Mo(OH)Cl4(ads) → MoOCl4(ads) + H(ads) on the Mo(321) surface was studied in harmonic transition-state theory on RPBE//rev-vdW-DF2, where its log10(k1/s⁻¹), forward step, T = 200 °C equals 6.5, its log10(k1/s⁻¹), forward step, T = 300 °C equals 7.7, its log10(k1/s⁻¹), forward step, T = 400 °C equals 8.6 and its log10 kb (s⁻¹ per site, unit coverages) at 300 °C equals -2.3.
Within harmonic transition-state theory on r2SCAN+rVV10//rev-vdW-DF2, CH2C(O)CHC(O)O(ads) → CH2C(CH)O(ads) + CO2(ads) on Cu(111) (remark: the same calculation in rev-vdW-DF2 missed its lab check on barriers) is found to have a log10(k1/s⁻¹), forward step, T = 200 °C of 1.3, a log10(k1/s⁻¹), forward step, T = 300 °C of 3.6, a log10(k1/s⁻¹), forward step, T = 400 °C of 5.3 and a log10 kb (s⁻¹ per site, unit coverages) at 300 °C of 8.9.
Within harmonic transition-state theory on RPBE//rev-vdW-DF2, the reaction Al(EtCp)I* → Al(EtCp)* + I* on Al/Ir-terminated IrAl(110) (remark: the barrier may be far too high, as the path may not begin at the reactant's lowest pose; no saddle, as the path falls straight to the products) is found to have a log10(k1/s⁻¹), forward step, T = 200 °C of 13.0, a log10(k1/s⁻¹), forward step, T = 300 °C of 13.1, a log10(k1/s⁻¹), forward step, T = 400 °C of 13.1 and a log10 kb (s⁻¹ per site, unit coverages) at 300 °C of 5.2.
the reaction Ni(iPr-amd)2* → Ni(CH3CH(CH2)NC(CH3)NCH(CH3)CH3)(iPr-amd)* + H* on Al/Ni-terminated NiAl(110) precovered with 2.4 CH3 per nm² (1.64 nm² cell, iPr-amd: N,N'-diisopropylacetamidinate) was studied in harmonic transition-state theory on r2SCAN+rVV10//rev-vdW-DF2 (remark: the same calculation in rev-vdW-DF2 missed its lab check on clean surfaces' barriers; may be too fast, as any rise to the separated fragments isn't counted), where its log10(k1/s⁻¹), forward step, T = 200 °C equals 3.6, its log10(k1/s⁻¹), forward step, T = 300 °C equals 5.2 and its log10(k1/s⁻¹), forward step, T = 400 °C equals 6.4.
the elementary step CCC(C)CCHC(C)O* + * → CCC(C)CCHCO* + C* on Ru(10-11) was studied in harmonic transition-state theory on rev-vdW-DF2 (remark: this method missed its lab check on barriers), where its log10(k1/s⁻¹), forward step, T = 200 °C equals 4.3, its log10(k1/s⁻¹), forward step, T = 300 °C equals 5.9, its log10(k1/s⁻¹), forward step, T = 400 °C equals 7.0 and its log10 kb (s⁻¹ per site, unit coverages) at 300 °C equals 1.0.
Within harmonic transition-state theory on RPBE//rev-vdW-DF2, cyclo[CCHCHCHCH]* → CHCHCHCHC* on Ir(211) is found to have a log10(k1/s⁻¹), forward step, T = 200 °C of 2.0, a log10(k1/s⁻¹), forward step, T = 300 °C of 4.0, a log10(k1/s⁻¹), forward step, T = 400 °C of 5.3 and a common logarithm of the rate constant of the back reaction in s⁻¹ at 300 °C of 0.0.
Within harmonic transition-state theory on optB88-vdW//rev-vdW-DF2, the dissociation of adsorbed cyclo[C(CH2CH3)(SiI3)CHCHCHCH] into adsorbed EtCp and SiI3 on the Si-terminated (111) surface of NiSi2 (remark: the same calculation in rev-vdW-DF2 missed its lab check on barriers) is found to have a log10(k1/s⁻¹), forward step, T = 200 °C of 5.9, a log10(k1/s⁻¹), forward step, T = 300 °C of 7.3, a log10(k1/s⁻¹), forward step, T = 400 °C of 8.3, a log10 kb (s⁻¹ per site, unit coverages) at 300 °C of -4.8 and a log₁₀ of the surface reaction probability per collision from the gas phase at 300 °C of -2.2.
the reaction C2H5* → C2H4* + H* on Si-terminated MnP-type RhSi(011) (axes b < a < c) was studied in harmonic transition-state theory on RPBE//rev-vdW-DF2, where its log10(k1/s⁻¹), forward step, T = 200 °C equals -2.3, its log10(k1/s⁻¹), forward step, T = 300 °C equals 0.3, its log10(k1/s⁻¹), forward step, T = 400 °C equals 2.1 and its log10 kb (s⁻¹ per site, unit coverages) at 300 °C equals 5.9.
the reaction CH2NH2* → CH2* + NH2* on Si-terminated HfSi(210) (axes b < c < a) was studied in harmonic transition-state theory on optB88-vdW//rev-vdW-DF2 (remark: the same calculation in rev-vdW-DF2 missed its lab check on barriers), where its log10(k1/s⁻¹), forward step, T = 200 °C equals 4.9, its log10(k1/s⁻¹), forward step, T = 300 °C equals 6.4, its log10(k1/s⁻¹), forward step, T = 400 °C equals 7.5 and its log10 kb (s⁻¹ per site, unit coverages) at 300 °C equals -1.4.
Within harmonic transition-state theory on r2SCAN+rVV10//rev-vdW-DF2, the reaction Mo((CH3)3CN)2(N(CH3)2)2* → Mo(CH3C(CH2)(CH3)N)((CH3)3CN)(N(CH3)2)2* + H* on Si-terminated hexagonal MoSi2(10-11) (remark: the same calculation in rev-vdW-DF2 missed its lab check on barriers; a lower path, on which other bonds change too, may exist) is found to have a log10(k1/s⁻¹), forward step, T = 200 °C of -1.7, a log10(k1/s⁻¹), forward step, T = 300 °C of 0.8, a log10(k1/s⁻¹), forward step, T = 400 °C of 2.6, a log10 kb (s⁻¹ per site, unit coverages) at 300 °C of -6.4 and a log₁₀ of the surface reaction probability per collision from the gas phase at 300 °C of -0.2.
Within harmonic transition-state theory on r2SCAN+rVV10//rev-vdW-DF2, the reaction Ti(NH)I3* → Ti(HI)NI2* on N/Ti-terminated TiN(100) (remark: the same calculation in rev-vdW-DF2 missed its lab check on barriers) is found to have a log10(k1/s⁻¹), forward step, T = 200 °C of -14.0, a log10(k1/s⁻¹), forward step, T = 300 °C of -9.2 and a log10(k1/s⁻¹), forward step, T = 400 °C of -5.8.
Within harmonic transition-state theory on rev-vdW-DF2, IrCl3* + SiH3* → IrCl2* + SiH3Cl* on the Si-terminated IrSi(011) surface (b < a < c) (remark: this method missed its lab check on barriers; a bond is so stretched that an adsorbate may be little more than its pieces; the path may rise further; the path may not begin at the reactant's pose; only an estimate, as no saddle converged) is found to have a log10 k_fwd (s⁻¹ per site, unit coverages) at 200 °C of 7.3, a log10 k_fwd (s⁻¹ per site, unit coverages) at 300 °C of 8.7 and a log10 k_fwd (s⁻¹ per site, unit coverages) at 400 °C of 9.7.
Within harmonic transition-state theory on rev-vdW-DF2, dissociation of adsorbed SiBr3Cl into SiBr2Cl* and Br* on Si-terminated t-WSi2(112) (tetragonal) (remark: this method missed its lab check on barriers) is found to have a log10(k1/s⁻¹), forward step, T = 200 °C of 9.0, a log10(k1/s⁻¹), forward step, T = 300 °C of 9.6, a log10(k1/s⁻¹), forward step, T = 400 °C of 10.1, a log10 kb (s⁻¹ per site, unit coverages) at 300 °C of -5.1 and a log₁₀ of the surface reaction probability per collision from the gas phase at 300 °C of -3.2.
the reaction TiCpCl* → TiCl* + (Cp)* on Si-terminated C49-TiSi2(021) (axes a < c < b) was studied in harmonic transition-state theory on RPBE//rev-vdW-DF2 (remark: the surface itself rearranges; the barrier may be far too high, as the path may not begin at the reactant's lowest pose; DFT didn't follow the whole path), where its log10(k1/s⁻¹), forward step, T = 200 °C equals 3.2, its log10(k1/s⁻¹), forward step, T = 300 °C equals 5.0 and its log10(k1/s⁻¹), forward step, T = 400 °C equals 6.3.
Within harmonic transition-state theory on r2SCAN+rVV10//rev-vdW-DF2, the reaction CH2CHCH2* → CH2CCH2* + H* on Al-terminated θ-CuAl2(001) (remark: the same calculation in rev-vdW-DF2 missed its lab check on barriers) is found to have a log10(k1/s⁻¹), forward step, T = 200 °C of 0.1, a log10(k1/s⁻¹), forward step, T = 300 °C of 2.4, a log10(k1/s⁻¹), forward step, T = 400 °C of 4.1 and a log10 kb (s⁻¹ per site, unit coverages) at 300 °C of 4.4.
the decomposition of surface-bound RuCl2(CO) to surface-bound RuCl2 and CO on aluminum-terminated RuAl(100) was studied in harmonic transition-state theory on rev-vdW-DF2 (remark: this method missed its lab check on barriers; the saddle has no imaginary mode on a rigid slab), where its log10(k1/s⁻¹), forward step, T = 200 °C equals -8.4, its log10(k1/s⁻¹), forward step, T = 300 °C equals -4.5, its log10(k1/s⁻¹), forward step, T = 400 °C equals -1.8 and its log10 kb (s⁻¹ per site, unit coverages) at 300 °C equals 7.8.
Within harmonic transition-state theory on optB88-vdW//rev-vdW-DF2, the reaction Mo(N(CH3)2)2(NH3)* → Mo(HN(CH3)2)(N(CH3)2)(NH2)* on Mo/N-terminated β-Mo2N(001) (remark: the same calculation in rev-vdW-DF2 missed its lab check on barriers; close to its periodic image, so may depend on the cell's size; further bonds break past the saddle) is found to have a log10(k1/s⁻¹), forward step, T = 200 °C of 0.2, a log10(k1/s⁻¹), forward step, T = 300 °C of 2.4, a log10(k1/s⁻¹), forward step, T = 400 °C of 3.9 and a common logarithm of the rate constant of the back reaction in s⁻¹ at 300 °C of 2.4.
Within harmonic transition-state theory on rev-vdW-DF2, the surface step RhCl(CO)2* + O* → RhCl(CO)* + CO2* on the (111) face of rhodium (remark: this method missed its lab check on barriers; the saddle is only one stage's, and another may be higher; a lower path, on which other bonds change too, may exist; DFT didn't follow the whole path) is found to have a log10 k_fwd (s⁻¹ per site, unit coverages) at 200 °C of -4.0, a log10 k_fwd (s⁻¹ per site, unit coverages) at 300 °C of -0.9, a log10 k_fwd (s⁻¹ per site, unit coverages) at 400 °C of 1.3 and a log10 kb (s⁻¹ per site, unit coverages) at 300 °C of 2.1.
the elementary step SiI3* → SiI2* + I* on the Ni-terminated (100) surface of δ-Ni2Si (axes b < a < c) was studied in harmonic transition-state theory on optB88-vdW//rev-vdW-DF2 (remark: the same calculation in rev-vdW-DF2 missed its lab check on barriers; no saddle was found on the path), where its log10(k1/s⁻¹), forward step, T = 200 °C equals 13.0, its log10(k1/s⁻¹), forward step, T = 300 °C equals 13.1 and its log10(k1/s⁻¹), forward step, T = 400 °C equals 13.1.
Within harmonic transition-state theory on r2SCAN+rVV10//rev-vdW-DF2, the reaction star-C4* → CCC* + C* on Co/Si-terminated CoSi(100) (star-C4: three bare carbon atoms around a fourth) (remark: the same calculation in rev-vdW-DF2 missed its lab check on barriers; the slab's lower magnetic state isn't used) is found to have a log10(k1/s⁻¹), forward step, T = 200 °C of -1.8, a log10(k1/s⁻¹), forward step, T = 300 °C of 0.9 and a log10(k1/s⁻¹), forward step, T = 400 °C of 2.8.
the reaction Co(tmeda)Cl2* + SiI3* → Co(tmeda)Cl* + SiClI3* on Si-terminated CoSi2(111) (tmeda: tetramethylethylenediamine) was studied in harmonic transition-state theory on optB88-vdW//rev-vdW-DF2 (remark: the same calculation in rev-vdW-DF2 missed its lab check on barriers; close to its periodic image, so may depend on the cell's size; the path may rise further; the barrier may be far too high, as the path may not begin at the reactant's lowest pose; only an estimate, as no saddle converged), where its log10 k_fwd (s⁻¹ per site, unit coverages) at 200 °C equals -3.3, its log10 k_fwd (s⁻¹ per site, unit coverages) at 300 °C equals -0.7, its log10 k_fwd (s⁻¹ per site, unit coverages) at 400 °C equals 1.0 and its log10 kb (s⁻¹ per site, unit coverages) at 300 °C equals 2.4.
Within harmonic transition-state theory on optB88-vdW//rev-vdW-DF2, CH3CHC* → CH2CHC* + H* on the Si-terminated Mo3Si(110) surface (remark: the same calculation in rev-vdW-DF2 missed its lab check on barriers) is found to have a log10(k1/s⁻¹), forward step, T = 200 °C of 2.8, a log10(k1/s⁻¹), forward step, T = 300 °C of 4.5, a log10(k1/s⁻¹), forward step, T = 400 °C of 5.8 and a log10 kb (s⁻¹ per site, unit coverages) at 300 °C of 7.8.
Within harmonic transition-state theory on rev-vdW-DF2, the reaction AlH2(N(CH3)2)* → AlH(N(CH3)2)* + H* on Al-terminated γ-TiAl(110) (remark: this method missed its lab check on barriers; the saddle is mainly another motion than the bond's breaking) is found to have a log10(k1/s⁻¹), forward step, T = 200 °C of 11.7, a log10(k1/s⁻¹), forward step, T = 300 °C of 11.9, a log10(k1/s⁻¹), forward step, T = 400 °C of 12.1, a log10 kb (s⁻¹ per site, unit coverages) at 300 °C of 7.4 and a log₁₀ of the surface reaction probability per collision from the gas phase at 300 °C of 0.0.
the reaction of adsorbed HI with adsorbed O to give adsorbed OH and adsorbed I on the (110) surface of CoAl terminated by both Al and Co was studied in harmonic transition-state theory on rev-vdW-DF2 (remark: this method missed its lab check on barriers; no saddle was found on the path), where its log10 k_fwd (s⁻¹ per site, unit coverages) at 200 °C equals 12.4, its log10 k_fwd (s⁻¹ per site, unit coverages) at 300 °C equals 12.6, its log10 k_fwd (s⁻¹ per site, unit coverages) at 400 °C equals 12.8 and its log10 kb (s⁻¹ per site, unit coverages) at 300 °C equals 0.0.
Within harmonic transition-state theory on rev-vdW-DF2, H–I bond breaking in HI* to yield H* and I* on Si-terminated PtSi(011) (crystal axes b < a < c) (remark: this method missed its lab check on barriers; the saddle is mainly another motion than the bond's breaking) is found to have a log10(k1/s⁻¹), forward step, T = 200 °C of 12.1, a log10(k1/s⁻¹), forward step, T = 300 °C of 12.0, a log10(k1/s⁻¹), forward step, T = 400 °C of 11.9, a log10 kb (s⁻¹ per site, unit coverages) at 300 °C of -3.8 and a log₁₀ of the surface reaction probability per collision from the gas phase at 300 °C of -0.4.
the reaction SiH3SiHSiH3* → SiH3SiH* + SiH3* on Ni/Si-terminated NiSi(111) was studied in harmonic transition-state theory on rev-vdW-DF2 (remark: this method missed its lab check on barriers; an earlier saddle may be higher), where its log10(k1/s⁻¹), forward step, T = 200 °C equals 7.6, its log10(k1/s⁻¹), forward step, T = 300 °C equals 8.5, its log10(k1/s⁻¹), forward step, T = 400 °C equals 9.1 and its log10 kb (s⁻¹ per site, unit coverages) at 300 °C equals 3.7.
Within harmonic transition-state theory on RPBE//rev-vdW-DF2, the reaction CH* → C* + H* on Al-terminated Al3Ta(110) is found to have a log10(k1/s⁻¹), forward step, T = 200 °C of -5.4, a log10(k1/s⁻¹), forward step, T = 300 °C of -2.1, a log10(k1/s⁻¹), forward step, T = 400 °C of 0.2 and a log10 kb (s⁻¹ per site, unit coverages) at 300 °C of 8.1.
the reaction Ru(C6H6)(chd)* → Ru(chd)* + C6H6* on Ru/Si-terminated CsCl-type RuSi(110) (chd: 1,3-cyclohexadiene) was studied in harmonic transition-state theory on rev-vdW-DF2 (remark: this method missed its lab check on barriers; only an estimate, as no saddle converged), where its log10(k1/s⁻¹), forward step, T = 200 °C equals -9.5, its log10(k1/s⁻¹), forward step, T = 300 °C equals -5.6, its log10(k1/s⁻¹), forward step, T = 400 °C equals -2.8, its log10 kb (s⁻¹ per site, unit coverages) at 300 °C equals -18.1 and its log₁₀ of the surface reaction probability per collision from the gas phase at 300 °C equals -16.1.
Within harmonic transition-state theory on RPBE//rev-vdW-DF2, acac detachment on Al/Rh-terminated RhAl(110) (Al(CH3CH(CH2)CH3)(acac) → Al(CH3CH(CH2)CH3) + acac, all species adsorbed) (acac: acetylacetonate) (remark: no saddle was found on the path) is found to have a log10(k1/s⁻¹), forward step, T = 200 °C of 0.4, a log10(k1/s⁻¹), forward step, T = 300 °C of 2.9, a log10(k1/s⁻¹), forward step, T = 400 °C of 4.7 and a log10 kb (s⁻¹ per site, unit coverages) at 300 °C of 6.3.
Within harmonic transition-state theory on rev-vdW-DF2, HBr* → Br* + H* on Al-terminated Al3Ti(110) (remark: this method missed its lab check on barriers) is found to have a log10(k1/s⁻¹), forward step, T = 200 °C of 12.2, a log10(k1/s⁻¹), forward step, T = 300 °C of 12.2, a log10(k1/s⁻¹), forward step, T = 400 °C of 12.2, a log10 kb (s⁻¹ per site, unit coverages) at 300 °C of 1.0 and a log₁₀ of the surface reaction probability per collision from the gas phase at 300 °C of -0.2.
Within harmonic transition-state theory on rev-vdW-DF2, the surface reaction COH(a) → CO(a) + H(a) on the N termination of ε-TaN(10-11) (remark: this method missed its lab check on barriers) is found to have a log10(k1/s⁻¹), forward step, T = 200 °C of 8.7, a log10(k1/s⁻¹), forward step, T = 300 °C of 9.5, a log10(k1/s⁻¹), forward step, T = 400 °C of 10.0 and a log10 kb (s⁻¹ per site, unit coverages) at 300 °C of -0.4.
Within harmonic transition-state theory on rev-vdW-DF2, the surface reaction WCl5(ads) + BH2(ads) → WCl4(ads) + BH2Cl(ads) on W(110) (remark: this method missed its lab check on barriers; only an estimate, as no saddle converged) is found to have a log10 k_fwd (s⁻¹ per site, unit coverages) at 200 °C of 9.6, a log10 k_fwd (s⁻¹ per site, unit coverages) at 300 °C of 9.9, a log10 k_fwd (s⁻¹ per site, unit coverages) at 400 °C of 10.1 and a log10 kb (s⁻¹ per site, unit coverages) at 300 °C of 10.5.